Crystal  Space group  Method  Remark  Result
AgGaO(SO4)  #15  r²SCAN  -  m*_DOS (electrons) 0.42 mₑ; 300 K effective density of conduction-band states N_C 6.7e+18 cm^-3; energy separation to the next conduction band 2.58 eV; hole effective mass 5.0 mₑ; density-of-states mass m_d* for holes 5.5 mₑ; effective density of states in the valence band at 300 K 3.2e+20 cm^-3
La2Rh4AuSb3  #115  r²SCAN  -  interband imaginary permittivity ε″ at 0.5 eV 47; interband imaginary permittivity ε″ at 0.75 eV 40; interband imaginary permittivity ε″ at 1 eV 34; interband imaginary permittivity ε″ at 1.25 eV 26; interband imaginary permittivity ε″ at 1.5 eV 19; interband imaginary permittivity ε″ at 2 eV 16
Ho2O2(CN2)  #164  r²SCAN  4f levels left out  band gap pressure coefficient 13.3 meV/GPa; computed hydrostatic deformation potential of the gap (dE_g/dlnV) -1.82 eV; computed slope of the minimum direct gap vs. ln(V/V_0) -2.03 eV; bulk modulus B 137 GPa
Ge3O4  #55  r²SCAN  -  first-neighbor distance r(Ge–O) 1.91 Å
Sc8OSe4S3  #166  r²SCAN  -  interband imaginary permittivity ε″ at 0.5 eV 76; interband imaginary permittivity ε″ at 0.75 eV 27; interband imaginary permittivity ε″ at 1 eV 20; interband imaginary permittivity ε″ at 1.25 eV 16; interband imaginary permittivity ε″ at 1.5 eV 15; interband imaginary permittivity ε″ at 2 eV 9.9
Cu12Mo3O16(SO4)5  #6  r²SCAN  -  first-neighbor distance r(S–O) 1.47 Å; first-neighbor distance r(Mo–O) 1.74 Å; first-neighbor distance r(Cu–O) 1.87 Å
Sr2Pt3Ga4Sn  P-4m2  r²SCAN  -  hyperbolic spectral bandwidth Δ(ħω) 0.00 eV; mean imaginary dielectric constant ε₂ due to interband transitions at wavelengths of 800 to 2500 nm 33
C12H13CdCl2N5  #2  r²SCAN+rVV10  -  band gap pressure coefficient -65.5 meV/GPa; computed hydrostatic deformation potential of the gap (dE_g/dlnV) 0.95 eV; computed slope of the minimum direct gap vs. ln(V/V_0) 0.97 eV; bulk modulus B 14.5 GPa
Hf4Ga2CN  #164  r²SCAN  -  worst-axis resistivity scaling figure of merit ρ_0 × λ 21.4 ×10⁻¹⁶ Ω m²
PrZn2  Imma  r²SCAN  -  real part of the dielectric function at 633 nm -4.9; imaginary dielectric function ε_2(633 nm) 18
TaGaAl  #63  r²SCAN  -  intraband plasma frequency 4.60 eV; RMS Fermi velocity 6.78 ×10⁵ m/s; ρλ 16.5 ×10⁻¹⁶ Ω m²; ω_p,min 3.75 eV; maximum Drude plasma frequency 5.76 eV; resistivity × MFP along the best axis 10.6 ×10⁻¹⁶ Ω m²
La2FeGa10  I4/mmm  r²SCAN  -  density of states at the Fermi energy 0.24 per eV per atom
Cu2AuAlS4  I-42m  r²SCAN  -  interband imaginary permittivity ε″ at 0.5 eV 43; interband imaginary permittivity ε″ at 0.75 eV 20; interband imaginary permittivity ε″ at 1 eV 9.5; interband imaginary permittivity ε″ at 1.25 eV 4.7; interband imaginary permittivity ε″ at 1.5 eV 2.0; interband imaginary permittivity ε″ at 2 eV 0.59
BaAl2GeSi  #156  r²SCAN  -  reflectivity at 450 nm 49 %; reflectivity at 550 nm 41 %; reflectivity at 633 nm 39 %; reflectivity at 650 nm 39 %
PbZnCl4  #141  r²SCAN+rVV10  -  average volume of lead atoms by Bader partitioning 22.7 Å3; average volume of zinc atoms by Bader partitioning 12.7 Å3; average volume of chlorine atoms by Bader partitioning 32.8 Å3
Ni3PdPt3  #148  r²SCAN  -  intraband plasma frequency 4.15 eV; RMS Fermi velocity 3.03 ×10⁵ m/s; ρλ 11.8 ×10⁻¹⁶ Ω m²; ω_p,min 4.03 eV; maximum Drude plasma frequency 4.40 eV; resistivity × MFP along the best axis 10.3 ×10⁻¹⁶ Ω m²
LaCu4Zn  F-43m  r²SCAN  -  colour parameter L* 83; CIELAB a* -2; colour coordinate b* 6; colour coordinate C* (CIELAB) 6
CaY2Si6  #191  r²SCAN  -  V/N 19.4 Å3/atom
Na2TeI6  #148  r²SCAN+rVV10  -  m*_DOS (electrons) 6.0 mₑ; 300 K effective density of conduction-band states N_C 3.7e+20 cm^-3; energy separation to the next conduction band 0.00 eV; hole effective mass 2.2 mₑ; density-of-states mass m_d* for holes 4.9 mₑ; effective density of states in the valence band at 300 K 2.7e+20 cm^-3
SrMg4Ga  #63  r²SCAN  -  V/N 25.7 Å3/atom
BaNi4Sb12  #204  r²SCAN  -  density of states at the Fermi energy including spin-orbit interaction 0.68 per eV per atom
Sc4CoIr2Zn  #166  r²SCAN  -  number of 3d electrons per scandium atom in filled states 2.0; centroid of the occupied Sc 3d PDOS (E_F = 0) -2.29 eV; number of 3d electrons per cobalt atom in filled states 7.9; centroid of the occupied Co 3d PDOS (E_F = 0) -1.93 eV; number of 5d electrons per iridium atom in filled states 8.1; centroid of the occupied Ir 5d PDOS (E_F = 0) -2.93 eV
TiMo11  #65  r²SCAN  metallic, and in good metals electrons carry most of the heat  Pugh ratio (K/G) 2.22; longitudinal sound velocity 6.50 km/s; transverse sound velocity 3.45 km/s; Debye velocity 3.86 km/s; Debye temp. 460 K; minimum lattice thermal conductivity 1.2 W/(m·K)
Pd6S  #163  r²SCAN  -  enthalpy of formation -0.15 eV atom⁻¹
Ru3Be17  #204  r²SCAN  -  enthalpy of formation -0.29 eV atom⁻¹
scheelite-type YCrO4  -  r²SCAN+U  -  elastic stiffness constant C11 259 GPa; elastic stiffness constant C12 138 GPa; elastic stiffness constant C13 101 GPa; elastic stiffness constant C33 219 GPa; elastic stiffness constant C44 59.8 GPa; elastic stiffness constant C66 72.3 GPa
YB  #63  r²SCAN+rVV10  -  enthalpy of formation -0.46 eV atom⁻¹
K3DySc2Te6  #12  r²SCAN+rVV10  -  electron effective mass along [010] 0.53 mₑ; effective electron mass at 2° to the a direction 0.54 mₑ; conduction-band effective mass at 2° from the normal to the (001) plane 1.1 mₑ
Ti6CP2  #189  r²SCAN  -  titanium 3d density of states at the Fermi energy per eV per titanium atom 0.56; carbon 2p density of states at the Fermi energy per eV per carbon atom 0.050; phosphorus 3p density of states at the Fermi energy per eV per phosphorus atom 0.053
C10H11NO8Zn  #4  r²SCAN+rVV10  -  first-neighbor distance r(H–O) 0.97 Å; first-neighbor distance r(N–H) 1.02 Å; first-neighbor distance r(H–C) 1.08 Å; first-neighbor distance r(C–O) 1.23 Å; shortest C–C distance 1.39 Å; first-neighbor distance r(Zn–O) 1.99 Å
K3TaF8  #186  r²SCAN  -  number of 3p electrons per potassium atom in filled states 6.0; DOS-weighted average of E − E_VBM over occupied K 3p states -10.70 eV; number of 5d electrons per tantalum atom in filled states 2.0; DOS-weighted average of E − E_VBM over occupied Ta 5d states -5.39 eV; number of 2p electrons per fluorine atom in filled states 5.6; DOS-weighted average of E − E_VBM over occupied F 2p states -3.37 eV
NaCoFeF6  #163  HSE06  -  computed electronic band gap 3.27 eV